Computed values

TlBiTe₂ in R3̄m by rev-vdW-DF2 => energy of formation -0.3 eV/atom
RbSbSe₂ in C2/c by r²SCAN+rVV10 => energy of formation -0.8 eV/atom
ErNb₃C₄ in R3̄m by r²SCAN => shear modulus 188 GPa, Young's modulus 455 GPa
YScS₂ in R3̄m by GGA-PBEsol => phonon-limited resistivity at 300 K 24 μΩ cm
CsHfS₂ in R3̄m by GGA-PBE => net moment 0.0 μB/atom
ZnBeI₄ in I4̄ by r²SCAN+rVV10 => volume 34 Å³/atom
Y2In4O9 in P-3 by r²SCAN => density 6.48 g/cm³, cohesive energy 5.37 eV/atom
La2Rh2I in P63/mmc by r²SCAN+rVV10 => spin polarisation of the current, negative for the minority spin 0.0 %, root-mean-square Fermi velocity 2.63 10⁵ m/s, lowest plasma frequency of any direction 1.03 eV, resistivity times mean free path 32.1 10⁻¹⁶ Ω m², resistivity times mean free path, along the best axis 23.5 10⁻¹⁶ Ω m², resistivity times mean free path, along the worst axis 120.5 10⁻¹⁶ Ω m²